{"formula": "amorphous oxide of Ga and Zn in the atomic ratio 2:1", "case": "Zn atom (bonded to 4 O at 1.94 to 2.01 Å), undefected host, quenched structure no. 2", "xc": "r2SCAN with semicore states", "remark": "such values missed their lab check; a learned potential made the glass", "quadrupole coupling C_Q of ⁶⁷Zn [MHz]": 19.2}
{"formula": "reactant complex (RC) of the oxidative addition RhCl(PF3)(g) + NH3(g) → RhH(NH2)Cl(PF3)(g)", "case": "S = 1", "xc": "PBE0-D3(BJ)//ωB97X-D3(BJ)", "remark": "not checked against measurements", "enthalpy at 298 K relative to the separated reactants [kJ/mol]": -92.7}
{"formula": "Ru(PF3) adsorbed on Ru/Si-terminated CsCl-type RuSi(110)", "xc": "RPBE//rev-vdW-DF2", "remark": "the same calculation in rev-vdW-DF2 missed its lab check", "formation energy (against Ru(s), HF(g), PH3(g) and H2(g)) [eV]": -0.54}
{"formula": "α-cristobalite SiO2(101) terminated by 4.9 non-geminal single silanol groups per nm²", "case": "reaction O-SiMe3* + BCl3 → O-BCl2* + SiMe3Cl (inhibitor's displacement; following O-H* + SiMe3(NMe2) → O-SiMe3* + HNMe2; the grafted Si is bonded to one O of the surface), slab model with a 1.63 nm² lateral cell", "xc": "ωB97M-V//r2SCAN+rVV10 with a CCSD(T) cluster correction", "remark": "not checked against measurements", "adsorption energy before reaction (negative if bound) [eV]": -0.64, "reaction energy (from the separated reactants to the separated products) [eV]": -0.28, "reaction energy (from the separated reactants to the adsorbed products, before desorption) [eV]": -0.84, "desorption energy of the gaseous product [eV]": 0.56}
{"formula": "gaseous GeH2(SH)", "case": "name: dihydrido(sulfanyl)germanium", "xc": "ωB97M-V//ωB97X-D3(BJ)", "remark": "not checked against measurements", "adiabatic electron affinity [eV]": 2.07}
{"formula": "the gas-phase dissociative ionization e⁻ + SOF2 → SF2 + O⁺ + 2 e⁻", "xc": "PBE0-D3(BJ)//ωB97X-D3(BJ)", "remark": "not checked against measurements", "thermochemical threshold energy at 0 K [eV]": 19.35}
{"formula": "Si-C bond-breaking step in wet etching of low-k SiCOH (modeled by the Si(OSiH3)3-CH3 cluster) by H3PO4 in water", "case": "3 added explicit waters, c(etchant) = 1 mol/L, associative path instead of the lowest path located", "xc": "PBE0-D3(BJ)/SMD//B3LYP-D4", "remark": "this method missed its lab check", "Gibbs energy barrier at 25 °C (largest rise from the reactants or any minimum reached first) [kJ/mol]": 190.1}
{"formula": "CH3C(C)CH2* → CH3C(C)CH* + H* on the Si-terminated TaSi2(10-12) surface", "xc": "harmonic transition-state theory on rev-vdW-DF2", "remark": "this method missed its lab check on barriers; the surface itself rearranges", "log10 of the forward rate constant in s⁻¹ (200 °C)": 7.0, "log10 of the forward rate constant in s⁻¹ (300 °C)": 8.0, "log10 of the forward rate constant in s⁻¹ (400 °C)": 8.7}